[r2SCAN meta-GGA] interstitial H in amorphous Ga-Zn oxide (Ga:Zn = 1:1), 162-atom sample no. 8, Fermi level at the conduction band minimum, against ½H2 (remark: a learned potential made the glass; the activation energy is too high, to judge by measurements): lowest formation energy plus long-range migration barrier (charge +1) = 0.48 eV
[DD-PBE0] interstitial hydrogen in amorphous indium gallium zinc oxide (In:Ga:Zn = 1:3:6), 154-atom supercell, sample 1, EF at the CBM, referenced to ½H2 (remark: a learned potential made the glass; the activation energy is too high, to judge by measurements): lowest formation energy plus long-range migration barrier (charge +1) = 0.92 eV
[r2SCAN meta-GGA] oxygen vacancy in amorphous indium–gallium oxide (In:Ga atomic ratio 3:1), 180-atom supercell, sample 3, EF at the CBM, referenced to ½O2 (remark: a learned potential made the glass; not checked against measurements): lowest formation energy plus long-range migration barrier (charge +2) = 2.89 eV
[HSE06 (relaxed in HSE06)] oxygen vacancy in amorphous Ga2O3, 180-atom supercell, sample 7, EF at the CBM, referenced to ½O2 (remark: a learned potential made the glass; not checked against measurements; corrected for the glass's own relaxation): lowest formation energy plus long-range migration barrier (charge +2) = 4.78 eV